With r²SCAN+rVV10 with HSE06 band edges, we obtain for R3c BiAlO3(11-20) on Pnma YAlO3(001) a valence offset (film less substrate) of 0.523 eV and a conduction offset (film less substrate) of -3.15 eV. With r²SCAN+rVV10, we obtain for the Pm$\bar{3}$m Pd$_{3}$Sn(100)/I4/mcm Zr$_{2}$Ni(211) interface a work of separation of 4.51 J/m², a shortest distance across of 2.53 Å and a contact potential of 1.30 eV. With r²SCAN+rVV10 with HSE06 band edges, we obtain for a R$\bar{3}$m PdCoO$_{2}$(01$\bar{1}$2)/F$\bar{4}$3m ErNiSb(110) stack (remark: this method failed a lab check: a barrier's change between two metals on one substrate; 4f levels left out) an electron barrier of 0.355 eV and a hole barrier of 0.0421 eV. Calculations on LiNbO$_{3}$(11$\bar{2}$0) covered by Pd(111) with r²SCAN+rVV10 with HSE06 band edges yield an electron barrier of 1.37 eV. With r²SCAN+rVV10, we obtain for the Pnma NiGe(101)/R$\bar{3}$m Ba$_{2}$NF(0001) interface a shortest distance across of 2.01 Å and an interface dipole of 1.93 eV. Calculations on a Ho/AlGaAs$_{2}$(001) Schottky junction with r²SCAN with HSE06 band edges (remark: this method failed a lab check: a barrier's change between two contacts on one III–V crystal; this method failed a lab check: a barrier's change between two nitrides or other such compounds on Si or Ge; 4f levels left out) yield an electron barrier of 0.320 eV and a hole barrier of 1.42 eV. Calculations on the P4$_{2}$/mnm SnO$_{2}$(100)/Ia$\bar{3}$ AgSbF$_{6}$(100) interface with r²SCAN+rVV10 yield a work of separation of 0.425 J/m², a shortest distance across of 2.13 Å and an interface dipole of -0.184 eV. With r²SCAN+rVV10, we obtain for a MgI$_{2}$/MoTe$_{2}$ heterobilayer a binding energy of 12.0 meV/Å², a spacing of 3.90 Å and an interface dipole of -0.104 eV. Calculations on MgS (F-43m) with DFT-HSE06 yield a calculated band gap of 4.57 eV. With r²SCAN+rVV10, we obtain for the Fm$\bar{3}$m NbN(100)/C2/m HgCdO$_{2}$(010) interface (remark: this method failed a lab check: work of separation) a work of separation of 2.77 J/m². Calculations on Ga$_{3}$O$_{3}$(PO$_{4}$) (R3m, No. 160) with DFT-HSE06 (remark: or more) yield a least vertical distance from the electrons' band to the next, near its edge, in HSE06 of 3 eV. Calculations on the Cmce Bi$_{2}$TeO$_{6}$(010)/P4/nmm SnO(001) heterojunction with r²SCAN+rVV10 with HSE06 band edges yield a valence offset (film less substrate) of -1.49 eV and a conduction offset (film less substrate) of 1.23 eV.